{"compound": "Cs2AgScBr6", "space_group": "Fm-3m", "method": "HSE06", "calculated Eg (direct) [eV]": 4.339}
{"compound": "AgIrS2", "space_group": "R3m", "method": "r2SCAN+D3(BJ)-ATM", "hole conductivity effective mass (directional harmonic mean) [m_0]": 0.942}
{"compound": "IrO2", "space_group": "P42/mnm", "system": "+1% uniaxial strain along [110]", "method": "r2SCAN", "cell parameter a [Å]": 4.509, "c [Å]": 3.152, "volumetric mass density [g/cm^3]": 11.62, "mean distance to the closest neighbouring atom [Å]": 1.965, "shortest Ir–neighbor distance in the first coordination shell [Å]": 1.956, "distance from iridium to the furthest atom in its first coordination sphere [Å]": 2.000, "experiment": "unstrained IrO2 (rutile, P42/mnm): a = 4.49, c = 3.14 Å; unstrained IrO2 (tetragonal, P42/mnm): density = 11.7 g/cm³ (298 K)"}
{"compound": "B20 PtAl", "space_group": "P213", "system": "+2.4% uniaxial strain along [111]", "method": "MEAM (force field)", "volume per atom [Å^3/atom]": 14.6}